[ωB97M-V/C-PCM//B3LYP-D4] oxidation of the Si-Si bond in the SiH3-SiH3 cluster (a model for silicon) by the HO2⁻ anion in aqueous medium, 6 extra explicit H2O, [etchant] = 1 M, multistep oxidation pathway (remark: this method missed its lab check): G(reactant complex) − G(separated reactants) at 25 °C = 23.7 kJ mol⁻¹, G_rel of the 1st TS (forming Si–O bond, 25 °C, zero at separated reactants) = 30.7 kJ mol⁻¹, free energy of the intermediate before bond cleavage with respect to the isolated reactants at 25 °C = 19.0 kJ mol⁻¹, relative Gibbs energy of TS2 at 25 °C (forming Si–O, breaking Si–Si and O–O, separated reactants = 0) = 60.5 kJ mol⁻¹, product-complex free energy at 25 °C, referenced to the free reactants = -505.6 kJ mol⁻¹